Computed values

1. AlCuLa [Pnma]: r²SCAN ωp 3.48 eV, rms electron group velocity at EF 3.90 ×10⁵ m/s, ρλ 17.0 ×10⁻¹⁶ Ω m², plasma frequency along the direction where it is lowest 2.61 eV, largest principal plasma frequency 4.19 eV, ρ0λ along the best axis 11.9 ×10⁻¹⁶ Ω m²